Calculated properties

Na2CaGeO4 [I-42m] was studied in hybrid DFT (HSE06), where its theoretical band gap equals 4.80 eV.
Within DFT (PBE), beta-lithium aluminum hydride is found to have a formation energy of -0.14 eV/atom. In the lab, LiAlH4 (P21/c) shows a formation enthalpy of -116.3 kJ/mol (298.15 K).
Cu2Li3N2Na [Pmm2] was studied in hybrid DFT (HSE06), where its theoretical least direct gap equals 0.72 eV, its density equals 3.17 g/cm³ and its energy above competing phases equals 69 meV/atom.
Within HSE06+D3, Al4As2SSi [I-42m] is found to have a magnetic moment of 0.00 μB/atom.
Within DFT (r2SCAN), BaGe4Pd4 [I4/m] is found to have a formation energy of -0.54 eV/atom.
AcNi2O6Sr [Fm-3m] was studied in DFT (r2SCAN), where its magnetic moment equals 0.10 μB/atom.
Within r2SCAN+rVV10, CoFe2Ir [Fm-3m] is found to have a magnetic moment of 2.31 μB/atom.
Within PBEsol with independent particles and HSE06's gap, at 589 nm, F6HgPb2 [P31c] (gap: HSE06, wavelength: 589, thickness: 500) is found to have a refractive index at 589 nm, if that lies below the direct gap of 1.97 and a birefringence at 589 nm, if that lies below the direct gap of 0.020.